gas-phase dissociative electron attachment e⁻ + HNMe2 → NHMe + CH3⁻, parent molecule: dimethylamine; ωB97M-V//ωB97X-D3(BJ) (remark: not checked against measurements); thermochemical threshold at 0 K 3.38 eV
dissociative electron attachment to gas-phase W(CO)3(NH3) producing W(CO)2(NH3)⁻ and CO; ωB97M-V//ωB97X-D3(BJ) (remark: not checked against measurements); thermochemical threshold at 0 K 2.03 eV
the gas-phase dissociative electron attachment e⁻ + Si2F6 → SiF3SiF2 + F⁻, parent molecule: hexafluorodisilane; CCSD(T)//ωB97X-D3(BJ) (remark: not checked against measurements); thermochemical threshold at 0 K 3.56 eV
gas-phase dissociative electron attachment e⁻ + B(CH2Ph)Cl2 → B(CH2Ph)Cl + Cl⁻; r2SCAN-D4//ωB97X-D3(BJ) (remark: not checked against measurements); thermochemical threshold at 0 K 1.51 eV
gas-phase dissociative electron attachment e⁻ + guan → CH3CHNC(N(CH3)2)NCH(CH3)2 + CH3⁻, parent molecule: the neutral radical of the N,N'-diisopropyl-2-dimethylamidoguanidinato ligand; ωB97M-V//ωB97X-D3(BJ) (remark: not checked against measurements); thermochemical threshold at 0 K 0.85 eV
dissociative electron ionisation of an isolated Mo(CO)2(N2) molecule into Mo(CO)(N2)⁺, neutral CO and 2 outgoing electrons; r2SCAN-D4//ωB97X-D3(BJ) (remark: not checked against measurements); thermochemical threshold at 0 K 9.24 eV
gas-phase dissociative electron attachment e⁻ + MoCpH(CO) → MoCpH⁻ + CO; PBE0-D3(BJ)//ωB97X-D3(BJ) (remark: not checked against measurements); thermochemical threshold at 0 K 1.07 eV
the gas-phase ion-pair formation e⁻ + ZnH(SH) → Zn(SH)⁺ + H⁻ + e⁻; PBE0-D3(BJ)//ωB97X-D3(BJ) (remark: not checked against measurements); thermochemical threshold at 0 K 10.80 eV
gas-phase dissociative ionization e⁻ + ZnEt(OMe) → ZnEt⁺ + OCH3 + 2 e⁻; B2GP-PLYP-D3(BJ)//ωB97X-D3(BJ) (remark: not checked against measurements); thermochemical threshold at 0 K 10.60 eV
dissociative (e,2e) reaction of gas-phase CFCl leading to neutral CF and the Cl⁺ ion; PBE0-D3(BJ)//ωB97X-D3(BJ); thermochemical threshold at 0 K 16.43 eV
gas-phase dissociative electron attachment e⁻ + SiCl3(dmp) → SiCl2(dmp)⁻ (as loosely held pieces) + Cl, dmp: 3-dimethylaminopropyl; PBE0-D3(BJ)//ωB97X-D3(BJ) (remark: not checked against measurements); thermochemical threshold at 0 K 2.64 eV
the gas-phase dissociative electron attachment e⁻ + GaF2Br → GaFBr + F⁻; B2GP-PLYP-D3(BJ)//ωB97X-D3(BJ) (remark: not checked against measurements); thermochemical threshold at 0 K 1.77 eV
gas-phase dissociative electron attachment e⁻ + Ir(Me-amd)(cod) → Ir(cod)⁻ + Me-amd, Me-amd: N,N'-dimethylacetamidinato, cod: 1,5-cyclooctadiene; B2GP-PLYP-D3(BJ)//ωB97X-D3(BJ) (remark: not checked against measurements); thermochemical threshold at 0 K 4.65 eV
gas-phase dissociative electron attachment e⁻ + VO(OMe) → V(OMe) + O⁻; PBE0-D3(BJ)//ωB97X-D3(BJ) (remark: not checked against measurements); thermochemical threshold at 0 K 4.81 eV
gas-phase dissociative electron attachment e⁻ + ZnMeEt → ZnMe + C2H5⁻; PBE0-D3(BJ)//ωB97X-D3(BJ) (remark: not checked against measurements); thermochemical threshold at 0 K 3.13 eV
the gas-phase dissociative ionization e⁻ + TiMeCl → TiMe + Cl⁺ + 2 e⁻; CCSD(T)//ωB97X-D3(BJ) (remark: not checked against measurements); thermochemical threshold at 0 K 17.97 eV
gas-phase dissociative ionization e⁻ + ZrCp(OH)2 → Zr(OH)2⁺ + Cp + 2 e⁻; ωB97M-V//ωB97X-D3(BJ) (remark: not checked against measurements); thermochemical threshold at 0 K 10.71 eV
the gas-phase dissociative ionization e⁻ + CH2I2 → CH2I⁺ + I + 2 e⁻; ωB97M-V//ωB97X-D3(BJ); thermochemical threshold at 0 K 10.45 eV
gas-phase dissociative ionization e⁻ + MgCl(OSiMe3) → Mg(OSiMe3)⁺ (rearranged) + Cl + 2 e⁻; r2SCAN-D4//ωB97X-D3(BJ) (remark: not checked against measurements); thermochemical threshold at 0 K 11.76 eV
gas-phase dissociative ionization e⁻ + InF3(NHMe2) → InF3⁺ + HNMe2 + 2 e⁻; r2SCAN-D4//ωB97X-D3(BJ) (remark: not checked against measurements); thermochemical threshold at 0 K 14.23 eV
the gas-phase ion-pair formation e⁻ + GaH(AsH3) → GaH⁻ + AsH3⁺ + e⁻; B2GP-PLYP-D3(BJ)//ωB97X-D3(BJ) (remark: not checked against measurements); thermochemical threshold at 0 K 9.81 eV
gas-phase ion-pair formation e⁻ + TeMe(SH) → TeMe⁺ + SH⁻ + e⁻; B2GP-PLYP-D3(BJ)//ωB97X-D3(BJ) (remark: not checked against measurements); thermochemical threshold at 0 K 8.28 eV
gas-phase dissociative electron attachment e⁻ + Te(OMe)2 → Te(OMe) + OCH3⁻; r2SCAN-D4//ωB97X-D3(BJ) (remark: not checked against measurements); thermochemical threshold at 0 K 0.78 eV
loss of H⁻ from NiH2 on gas-phase electron attachment to leave neutral NiH; B2GP-PLYP-D3(BJ)//ωB97X-D3(BJ) (remark: not checked against measurements; a ground state's spin is unsure; spin-contaminated); thermochemical threshold at 0 K 1.69 eV
MoHF4⁻ + F dissociation channel of electron attachment to an isolated MoHF5 molecule; CCSD(T)//ωB97X-D3(BJ) (remark: not checked against measurements; a large triples correction); thermochemical threshold at 0 K 0.14 eV
GeF2Cl⁻ + H dissociation channel of electron attachment to an isolated GeHF2Cl molecule; CCSD(T)//ωB97X-D3(BJ) (remark: not checked against measurements); thermochemical threshold at 0 K -0.21 eV
gas-phase dissociative electron attachment e⁻ + SiCl3(acac) → SiCl3 + acac⁻, acac: acetylacetonato; r2SCAN-D4//ωB97X-D3(BJ) (remark: not checked against measurements); thermochemical threshold at 0 K 1.22 eV
gas-phase dissociative ionization e⁻ + PhCOOH → Ph + HOCO⁺ + 2 e⁻, parent molecule: benzoic acid; B2GP-PLYP-D3(BJ)//ωB97X-D3(BJ) (remark: this method's mean absolute error is over its lab check's limit); thermochemical threshold at 0 K 12.60 eV
the gas-phase ion-pair formation e⁻ + SiMe3F → SiMe3⁺ + F⁻ + e⁻; B2GP-PLYP-D3(BJ)//ωB97X-D3(BJ) (remark: not checked against measurements); thermochemical threshold at 0 K 9.63 eV
gas-phase dissociative electron attachment e⁻ + TeCl(NEtMe) → Te(NEtMe) + Cl⁻; ωB97M-V//ωB97X-D3(BJ) (remark: not checked against measurements); thermochemical threshold at 0 K -0.84 eV
the gas-phase ion-pair formation e⁻ + TeMe(SMe) → TeMe⁺ + SMe⁻ + e⁻; B2GP-PLYP-D3(BJ)//ωB97X-D3(BJ) (remark: not checked against measurements); thermochemical threshold at 0 K 8.69 eV
the gas-phase dissociative ionization e⁻ + MoCl5(NHtBu) → MoCl5 + NHtBu⁺ (rearranged) + 2 e⁻; PBE0-D3(BJ)//ωB97X-D3(BJ) (remark: not checked against measurements; the neutral has a lower form); thermochemical threshold at 0 K 6.30 eV